We ran PET-OMAD-S (machine-learned potential) on Ti₆C₂N (space group P4₂/mnm, tetragonal) and found that its frequency of the lowest Γ-point optical mode (negative values denote imaginary frequencies) is -147.3 cm^-1.
We ran PET-OMAD-S (machine-learned potential) on CaAgGa4 (space group C2/m) and found that its frequency of the lowest Γ-point optical mode (negative values denote imaginary frequencies) is 38.18 cm^-1.
We ran DFT (PBEsol) on TiTaMnIr (space group F4̄3m, cubic) and found that its frequency of the lowest Γ-point optical mode (negative values denote imaginary frequencies) is 155.4 cm^-1.
We ran DFT (PBEsol) on Ti2CoGa3 (space group P63/mmc) and found that its frequency of the lowest Γ-point optical mode (negative values denote imaginary frequencies) is 77.71 cm^-1.
When KCuTe (space group P-6m2) is calculated with DFT (PBEsol), the frequency of the lowest Γ-point optical mode (negative values denote imaginary frequencies) is 90.69 cm^-1.
When Ti₆C₅ (space group C2/m, monoclinic) is calculated with DFT (PBEsol), the frequency of the lowest Γ-point optical mode (negative values denote imaginary frequencies) is 267.4 cm^-1.
We ran SevenNet-l3i5 (machine-learned potential) on YAlO₃ (yttrium monoaluminate) (space group Pmc2₁, orthorhombic) and found that its frequency of the lowest Γ-point optical mode (negative values denote imaginary frequencies) is 110.5 cm^-1.
We ran DFT (PBEsol) on NbNi₂Zn₃ (space group P4/mmm, tetragonal) and found that its frequency of the lowest Γ-point optical mode (negative values denote imaginary frequencies) is 119.4 cm^-1.
We ran DFT (PBEsol) on HfIrCoAl (space group F4̄3m, cubic) and found that its frequency of the lowest Γ-point optical mode (negative values denote imaginary frequencies) is 168.0 cm^-1.
We ran DFT (PBEsol) on Na₃Ba₃AsSb₂ (space group P6̄2m, hexagonal) and found that its frequency of the lowest Γ-point optical mode (negative values denote imaginary frequencies) is 68.49 cm^-1.
We ran DFT (PBEsol) on LuBiO3 (space group Pnma) and found that its frequency of the lowest Γ-point optical mode (negative values denote imaginary frequencies) is 58.76 cm^-1.
When ScTaO₄ (scandium orthotantalate) (space group P2/m, monoclinic) is calculated with rVV10, the frequency of the lowest Γ-point optical mode (negative values denote imaginary frequencies) is 55.43 cm^-1, the threshold energy for strong absorption (10 per micrometer) is 4.031 eV, the reflectance at 589 nm is 16.33 %, the index of refraction n for 589 nm light is 2.356, the imaginary part of the refractive index at 589 nm is 0.000 and the index of refraction n for 193 nm light is 2.119.
When SrAg₂InGa (space group Imm2, orthorhombic) is calculated with PET-OMat-S (machine-learned potential), the frequency of the lowest Γ-point optical mode (negative values denote imaginary frequencies) is 54.17 cm^-1.
When ScCu₄P₂ (space group R3̄m, rhombohedral) is calculated with MACE-MPA-0 (machine-learned potential), the frequency of the lowest Γ-point optical mode (negative values denote imaginary frequencies) is 83.90 cm^-1.
When La2InGe (space group Amm2) is calculated with DFT (PBEsol), the frequency of the lowest Γ-point optical mode (negative values denote imaginary frequencies) is 76.47 cm^-1.
We ran DFT (PBEsol) on Ba₂SnTe₃ (space group C2/c, monoclinic) and found that its frequency of the lowest Γ-point optical mode (negative values denote imaginary frequencies) is 31.34 cm^-1.
We ran DFT (PBEsol) on InGa4As4Sb (space group Cm) and found that its frequency of the lowest Γ-point optical mode (negative values denote imaginary frequencies) is 50.52 cm^-1.
When VW8Mo4 (space group R-3m) is calculated with PET-OMat-S (machine-learned potential), the frequency of the lowest Γ-point optical mode (negative values denote imaginary frequencies) is 78.13 cm^-1.
When AgZn₂GaO₄ (space group I4̄2m, tetragonal) is calculated with SevenNet-0 (machine-learned potential), the frequency of the lowest Γ-point optical mode (negative values denote imaginary frequencies) is 66.56 cm^-1.
When WPt₁₂ (space group Im3̄, cubic) is calculated with DFT (PBEsol), the frequency of the lowest Γ-point optical mode (negative values denote imaginary frequencies) is 61.24 cm^-1.
When RaPbTeO₆ (space group P312, trigonal) is calculated with PET-MAD-S 1.6 (machine-learned potential), the frequency of the lowest Γ-point optical mode (negative values denote imaginary frequencies) is 78.09 cm^-1.
We ran PET-OMat-S (machine-learned potential) on Pt2Cu5 (space group C2/c) and found that its frequency of the lowest Γ-point optical mode (negative values denote imaginary frequencies) is 67.49 cm^-1.
When AgSn₄ (space group P4/nbm, tetragonal) is calculated with PET-MAD-S 1.6 (machine-learned potential), the frequency of the lowest Γ-point optical mode (negative values denote imaginary frequencies) is 28.63 cm^-1.
When Ti4WRu3 (space group P4/mmm) is calculated with DFT (PBEsol), the frequency of the lowest Γ-point optical mode (negative values denote imaginary frequencies) is 77.90 cm^-1.